{"formula": "Al6Ga2Mn", "sg": "P-6", "xc": "DFT-PBEsol", "DOS within ~0.4 eV of E_F [states/eV per atom]": 0.400, "energy relative to the P-62m ordering with 0% unlike pairs [meV atom⁻¹]": 64.84}